We ran HSE06+D3(BJ) on CaSr3S2Cl4 [Pm] and found that its hole conductivity effective mass (directional harmonic mean) is 1.101 m₀, its arithmetic mean of the Voigt and Reuss shear moduli is 14.76 GPa, its polycrystalline Young's modulus (Hill) is 37.58 GPa, its largest normal-mode wavenumber at the simulation cell's Brillouin-zone center is 260.3 cm-1, its mixing enthalpy with respect to R-3m Ca2SCl2 and R-3m Sr2SCl2 is 5.845 meV atom⁻¹ and its polycrystalline Poisson's ratio ν (Hill average) is 0.273. When BiIn2Pd4Zr4Sb [I-4] is calculated with DFT-PBEsol, the hole conductivity effective mass (directional harmonic mean) is 0.654 m₀ and the mixing enthalpy with respect to I-42d Zr2Pd2InSb and I-42d Zr2Pd2InBi is 0.528 meV atom⁻¹. We ran DFT (r2SCAN) on Rb4HfTe4 (rubidium hafnium telluride) [I-42m] (remark: doubtful) and found that its hole conductivity effective mass (directional harmonic mean) is 3.299 m₀. When CsInF3 [R-3] is calculated with DFT (r2SCAN), the hole conductivity effective mass (directional harmonic mean) is 1.437 m₀, the arithmetic mean of the Voigt and Reuss shear moduli is 5.25 GPa, the polycrystalline Young's modulus (Hill) is 15.06 GPa, the C11 is 43.93 GPa, the C12 is 40.05 GPa and the C13 is 32.29 GPa. When SiBiTe3 [P-31m] is calculated with r2SCAN+D3(BJ), the hole conductivity effective mass (directional harmonic mean) is 0.662 m₀, the arithmetic mean of the Voigt and Reuss shear moduli is 12.45 GPa, the polycrystalline Young's modulus (Hill) is 31.54 GPa, the C11 is 61.07 GPa, the C12 is 20.80 GPa and the C13 is 9.97 GPa. We ran DFT-PBEsol on KHI2 [I4/mcm] and found that its hole conductivity effective mass (directional harmonic mean) is 0.694 m₀, its arithmetic mean of the Voigt and Reuss shear moduli is 5.81 GPa, its polycrystalline Young's modulus (Hill) is 14.85 GPa, its C11 is 22.94 GPa and its C12 is 11.95 GPa. When CdHgZn2S4 (cadmium mercury zinc sulfide) [I-4] is calculated with DFT-PBEsol, the hole conductivity effective mass (directional harmonic mean) is 0.300 m₀, the arithmetic mean of the Voigt and Reuss shear moduli is 24.40 GPa, the polycrystalline Young's modulus (Hill) is 65.53 GPa, the largest normal-mode wavenumber at the simulation cell's Brillouin-zone center is 319.1 cm-1, the mixing enthalpy with respect to I-42d HgZnS2 and I-42d CdZnS2 is -0.119 meV atom⁻¹ and the polycrystalline Poisson's ratio ν (Hill average) is 0.343. We ran vdW-DF-C09 on Hg6AsP3Cl4 [P1] and found that its hole conductivity effective mass (directional harmonic mean) is 0.353 m₀. When Sn3Si3N8 [Imm2] is calculated with HLE16, the hole conductivity effective mass (directional harmonic mean) is 0.849 m₀. We ran DFT-PBEsol on RbCsBr2F2 [Cmcm] (remark: doubtful) and found that its hole conductivity effective mass (directional harmonic mean) is 2.446 m₀. When LiInF3 [P-1] is calculated with DFT-PBEsol, the hole conductivity effective mass (directional harmonic mean) is 1.420 m₀, the arithmetic mean of the Voigt and Reuss shear moduli is 7.91 GPa, the polycrystalline Young's modulus (Hill) is 21.65 GPa, the polycrystalline Poisson's ratio ν (Hill average) is 0.369 and the polycrystalline longitudinal elastic wave velocity v_l is 3.171 km s⁻¹. When a sheet of BiTeCl [P6_3mc] (3 layers thick) is calculated with DFT-PBEsol (remark: doubtful: the gap is so narrow that the bands may be inverted), the hole conductivity effective mass (directional harmonic mean) is 1.482 m₀. When In2Sb2SeS [Pm] is calculated with HSE06+D3, the hole conductivity effective mass (directional harmonic mean) is 0.799 m₀ and the mixing enthalpy with respect to Pm InSbSe and Pm InSbS is -2.091 meV atom⁻¹. We ran HISS on Ta2NbSe12I [P-421c] and found that its hole conductivity effective mass (directional harmonic mean) is 0.946 m₀. We ran r2SCAN+D3(BJ)-ATM on Cs3TaO4 (cesium tantalum oxide) [I-42m] and found that its hole conductivity effective mass (directional harmonic mean) is 2.530 m₀. We ran r2SCAN+D3(BJ) on AlGa3Se2S2 [Cm] and found that its hole conductivity effective mass (directional harmonic mean) is 0.426 m₀.